- BaTeS3 (Pnma), Dy on Te's site, in the growth that favours it most: r2SCAN+rVV10 with HSE06 band edges (remark: further charges may be stable) formation energy with the Fermi level at midgap 1.54 eV
- β-Ga2O3 (C2/m), Ti on Ga's site next to Zr on Ga's site: r2SCAN binding energy (Ti_Ga^{1+} + Zr_Ga^{1+} ⇌ (Ti_Ga–Zr_Ga)^{2+}, positive if bound) -0.27 eV, binding energy (Ti_Ga^{0} + Zr_Ga^{1+} ⇌ (Ti_Ga–Zr_Ga)^{1+}, positive if bound) 0.12 eV